Simulation summary

formula & case & method & P-H internuclear distance for the bond broken in going from reactants to products [Å] & Mayer bond index of the P-H bond that the reaction cleaves & Ir-P internuclear distance for the bond formed in going from reactants to products [Å] & Mayer bond order (MBO) of the Ir–P bond created during the reaction & Ir-H internuclear distance for the bond formed in going from reactants to products [Å] & Mayer bond order (MBO) of the Ir–H bond created during the reaction \\
\hline
reactant complex (RC) in the gas-phase oxidative addition of PH₃ at the Ir centre of Ir(acac)(CO), yielding IrH(acac)(PH₂)(CO) & singlet; acac: acetylacetonate & ωB97X-D3(BJ) & 1.41 & 0.94 & 2.20 & 1.22 & 3.07 & 0.00 \\